trigonal InGaAlN3 in #156 was studied in SevenNet-l3i5 (machine-learned potential), where its formation enthalpy equals -0.54 eV/atom. orthorhombic Cu6SnGe in #25 was studied in GGA-PBE, where its maximum distance from Cu to its first-shell neighbors equals 2.925 angstrom. Within GGA-PBEsol, SnSiO4 in P321 is found to have an electron effective mass m* of 0.49 m_0. Within GGA-PBE, monoclinic HgAlInS2Se2 in #5 is found to have a formation enthalpy of -0.61 eV/atom. Within r²SCAN, Ca2YV3O8 in P-1 is found to have a maximum site-projected spin moment of 1.840 Bohr magnetons. Within r2SCAN+D3(BJ)-ATM, Sr2ZrTiO6 in I4/m (+0.5% uniaxial strain along [001]) is found to have an average high-frequency dielectric constant of 4.845, a static refractive index n(0) averaged over directions of 2.201 and an optical anisotropy Δn (ne − no) of 0.011. defect chalcopyrite CdIn2Te4 in I-4 (on the lattice of CdGa2Te4) was studied in PBE0, where its computed band gap equals 2.20 eV. When unstrained CdIn2Te4 (I-4) is measured, the band gap is 1.15 eV (indirect). trigonal HfTiNb2C2N2 in #156 (-1% axial strain in the [11-20] direction) was studied in MS2, where its N(E) within ~0.2 eV of EF equals 0.226 states/eV per atom. Within SevenNet-0 (machine-learned potential), EuPbS2 in R-3m (remark: without LO-TO splitting) is found to have an ω_max(Γ) of 224 cm^-1. Within GGA-PBEsol, monoclinic WMoO6 in #4 (uniaxial ε_[010] = -2.25%, ε⊥ = 0) is found to have an avg. NN distance rNN of 1.770 angstrom, a smallest first-neighbour distance of tungsten of 1.763 angstrom and a maximum distance from W to its first-shell neighbors of 2.145 angstrom. orthorhombic TaSi3C2Ge2 in #35 (under 5 GPa) was studied in r²SCAN, where its N(E) within ~0.2 eV of EF equals 0.293 states/eV per atom. cubic BeLa3PS4 in #215 (under biaxial strain of +2% in the (001) plane) was studied in GGA-PBEsol, where its energy relative to the unstrained structure equals 5.530 meV atom⁻¹ and its average of the two in-plane principal stresses (tension taken as positive) equals 1.802 GPa. Heusler TiCo2Mn in Fm-3m was studied in optB88-vdW, where its N(E) within ~0.2 eV of EF equals 0.492 states/eV per atom, its average electron speed at the Fermi level equals 2.842 10⁵ m/s, its spin polarization near EF equals 56.34 %, its Hill-averaged shear modulus GH equals 74.69 GPa, its E_Hill equals 195.6 GPa and its elastic stiffness constant C11 equals 238.8 GPa. Within PET-MAD-S 1.6 (machine-learned potential), rock salt strontium selenide (under biaxial strain of +3% in the (001) plane) is found to have an energy relative to the unstrained structure of 17.49 meV atom⁻¹ and an average of the two in-plane principal stresses (tension taken as positive) of 2.799 GPa. Within rSCAN, trigonal Sn2Se3Te in #156 is found to have a N(E) within ~0.2 eV of EF of 0.486 states/eV per atom. Within MACE-MPA-0 (machine-learned potential), InGa4AlP6 in R3 (+1% biaxial strain in the (0001) plane) is found to have a cell volume per atom of 22.2 Å³ per atom. Within GGA-PBEsol, ZrNb3C4 in R-3m (+1% biaxial strain in the (0001) plane) is found to have a N(E) within ~0.2 eV of EF of 0.332 states/eV per atom, an energy relative to the unstrained structure of 3.828 meV atom⁻¹ and an average of the two in-plane principal stresses (tension taken as positive) of 5.598 GPa. Within MACE-MPA-0 (machine-learned potential), zinc selenide (under biaxial strain of +3% in the (001) plane) is found to have a min. optical phonon freq. at Γ (imag. as negative) of 178.8 cm^-1. Cu2InAlS4 in I-4 was studied in SevenNet-l3i5 (machine-learned potential), where its formation enthalpy equals -0.66 eV/atom. Within GGA-PBEsol, orthorhombic CoPtCu2 in #47 is found to have a formation enthalpy of 0.06 eV/atom. Within r²SCAN, rhombohedral WMo in #166 is found to have a N(E) within ~0.2 eV of EF of 0.693 states/eV per atom, an average electron speed at the Fermi level of 7.105 10⁵ m/s and an energy relative to the CsCl-type phase of 441.6 meV atom⁻¹. tetragonal PbTiO3 in P4mm (+2% biaxial strain in the (110) plane, other dimensions held) was studied in optB88-vdW (remark: doubtful), where its electron effective mass m* equals 0.93 m_0. ScGaAlN3 in I4mm was studied in GW (G₀W₀@PBE), where its computed direct band gap equals 1.960 eV. Within LDA, monoclinic SbGaSe2Te in #8 (remark: doubtful: it includes the strain energy of another functional's geometry) is found to have a formation enthalpy of -0.25 eV/atom.